At the rev-vdW-DF2 level, GeSi₃O₈ (C2) (under biaxial strain of -1% in the (001) plane) shows an electron effective mass of 0.57 mₑ.
According to rev-vdW-DF2, Na₂TiMoO₆ (R3) (under biaxial strain of +1.5% in the (0001) plane) has an electron effective mass of 1.46 mₑ.